ωB97X-D3(BJ) gives the gas-phase ligand exchange Rh(acac)3 + BH3 → RhH(acac)2 + BH2OC(CH3)(CHC(CH3)(O)) (acac: acetylacetonate) a relative entropy ΔS of the singlet TS in step 2 of 2 at 298 K and 1 bar (separated reactants as zero) of -132.3 J/(mol K) and a ZPE correction to the TS enthalpy relative to the isolated reactants (singlet surface, step 2 of 2) of 10.2 kJ mol⁻¹.

ωB97X-D3(BJ) predicts that the gas-phase silylation Ir(acac)(CO)2 + SiHCl3 → Ir(SiCl3)(CO)2 + Hacac (Hacac: acetylacetone (enol), acac: acetylacetonate) has a relative entropy ΔS of the singlet TS in step 2 of 2 at 298 K and 1 bar (separated reactants as zero) of -164.4 J/(mol K) and a ZPE correction to the TS enthalpy relative to the isolated reactants (singlet surface, step 2 of 2) of -4.9 kJ mol⁻¹.

ωB97X-D3(BJ) predicts that the gas-phase ligand exchange Ir(acac)(CO)2 + SiH(CH3)3 → IrH(CO)2 + Si(CH3)3(OC(CH3)(CHC(CH3)(O))) (acac: acetylacetonate) has a relative entropy ΔS of the singlet TS in step 2 of 2 at 298 K and 1 bar (separated reactants as zero) of -182.3 J/(mol K) and a ZPE correction to the TS enthalpy relative to the isolated reactants (singlet surface, step 2 of 2) of 2.1 kJ mol⁻¹.

ωB97X-D3(BJ) predicts that the ligand-exchange reaction CpNi(allyl) + AlH₃ → CpNiH + AlH₂(CH₂CHCH₂) in the gas phase (remark: spin-contaminated) has a relative entropy ΔS of the singlet TS in step 1 of 2 at 298 K and 1 bar (separated reactants as zero) of -147.0 J/(mol K) and a ZPE correction to the TS enthalpy relative to the isolated reactants (singlet surface, step 1 of 2) of 5.1 kJ mol⁻¹.

ωB97X-D3(BJ) gives the insertion MoO₂Br₂(g) + SiH₂(g) → MoO₂(SiH₂Br)Br(g) a relative entropy ΔS of the singlet TS in step 2 of 2 at 298 K and 1 bar (separated reactants as zero) of -170.1 J/(mol K) and a ZPE correction to the TS enthalpy relative to the isolated reactants (singlet surface, step 2 of 2) of 14.5 kJ mol⁻¹.

ωB97X-D3(BJ) predicts that the gas-phase ligand exchange Pt(MeCp)(CH3)3 + AlH3 → PtH(MeCp)(CH3)2 + AlH2(CH3) has a relative entropy ΔS of the singlet TS in step 1 of 2 at 298 K and 1 bar (separated reactants as zero) of -174.8 J/(mol K) and a ZPE correction to the TS enthalpy relative to the isolated reactants (singlet surface, step 1 of 2) of 11.1 kJ mol⁻¹.

ωB97X-D3(BJ) gives gas-phase ligand exchange between Rh(CH₂CHCH₂)₃ and SiH₃N(CH₃)₂ to give Rh(CH₂CHCH₂)₂(N(CH₃)₂) and SiH₃CH₂CHCH₂ a relative entropy ΔS of the singlet TS in step 1 of 2 at 298 K and 1 bar (separated reactants as zero) of -231.4 J/(mol K) and a ZPE correction to the TS enthalpy relative to the isolated reactants (singlet surface, step 1 of 2) of 12.6 kJ mol⁻¹.

ωB97X-D3(BJ) predicts that the gas-phase ligand-exchange reaction MoF₆ + BCl₃ → MoClF₅ + BCl₂F has a relative entropy ΔS of the singlet TS in step 1 of 2 at 298 K and 1 bar (separated reactants as zero) of -157.1 J/(mol K) and a ZPE correction to the TS enthalpy relative to the isolated reactants (singlet surface, step 1 of 2) of 3.4 kJ mol⁻¹.

ωB97X-D3(BJ) gives the gas-phase ligand exchange TiF4 + AlH3 → TiHF3 + AlH2F a relative entropy ΔS of the singlet TS in step 2 of 2 at 298 K and 1 bar (separated reactants as zero) of -143.4 J/(mol K) and a ZPE correction to the TS enthalpy relative to the isolated reactants (singlet surface, step 2 of 2) of 15.4 kJ mol⁻¹.

ωB97X-D3(BJ) predicts that the gas-phase insertion MoO2Br2 + SiF2 → MoO2(SiBrF2)Br has a transition-state entropy at 298 K and 1 bar (relative to the separated reactants, singlet path) of -154.1 J/(mol K) and a zero-point contribution to the transition-state enthalpy (relative to the separated reactants, singlet path) of 2.0 kJ/mol.

ωB97X-D3(BJ) predicts that the gas-phase insertion Ti(CH3)Cl3 + SiH2 → Ti(SiH2Cl)(CH3)Cl2 has a relative entropy ΔS of the singlet TS in step 2 of 2 at 298 K and 1 bar (separated reactants as zero) of -156.5 J/(mol K) and a ZPE correction to the TS enthalpy relative to the isolated reactants (singlet surface, step 2 of 2) of 12.7 kJ mol⁻¹.

ωB97X-D3(BJ) (ωB97X-V for some structures) gives the gas-phase ligand-exchange reaction WOCl₄ + AlH₃ → WH(O)Cl₃ + AlH₂Cl a relative entropy ΔS of the singlet TS in step 2 of 2 at 298 K and 1 bar (separated reactants as zero) of -145.6 J/(mol K) and a ZPE correction to the TS enthalpy relative to the isolated reactants (singlet surface, step 2 of 2) of 11.5 kJ mol⁻¹.

ωB97X-D3(BJ) predicts that the gas-phase protolysis Ru(dmpd)2 + HCl → Ru(dmpd)Cl + Hdmpd (Hdmpd: 2,4-dimethyl-1,3-pentadiene, dmpd: 2,4-dimethylpentadienyl) has a relative entropy ΔS of the singlet TS in step 1 of 2 at 298 K and 1 bar (separated reactants as zero) of -142.9 J/(mol K) and a ZPE correction to the TS enthalpy relative to the isolated reactants (singlet surface, step 1 of 2) of 1.0 kJ mol⁻¹.

ωB97X-D3(BJ) gives the gas-phase ligand exchange Mo(CH2CHCH2)Cp(CO)2 + Zn(C2H5)2 → Mo(C2H5)Cp(CO)2 + Zn(CH2CHCH2)(C2H5) a relative entropy ΔS of the singlet TS in step 2 of 2 at 298 K and 1 bar (separated reactants as zero) of -205.2 J/(mol K) and a ZPE correction to the TS enthalpy relative to the isolated reactants (singlet surface, step 2 of 2) of 1.4 kJ mol⁻¹.

ωB97X-D3(BJ) predicts that the insertion SiH₂(CH₃)₂(g) + SiH₂(g) → CH₃SiH(CH₃)SiH₃(g) has a relative entropy ΔS of the singlet TS in step 2 of 2 at 298 K and 1 bar (separated reactants as zero) of -150.3 J/(mol K) and a ZPE correction to the TS enthalpy relative to the isolated reactants (singlet surface, step 2 of 2) of 8.7 kJ mol⁻¹.

ωB97X-D3(BJ) predicts that the gas-phase protolysis Ru(EtCp)(dmpd) + HCl → Ru(EtCp)Cl + Hdmpd (Hdmpd: 2,4-dimethyl-1,3-pentadiene, dmpd: 2,4-dimethylpentadienyl) has a relative entropy ΔS of the singlet TS in step 1 of 2 at 298 K and 1 bar (separated reactants as zero) of -151.3 J/(mol K) and a ZPE correction to the TS enthalpy relative to the isolated reactants (singlet surface, step 1 of 2) of 1.6 kJ mol⁻¹.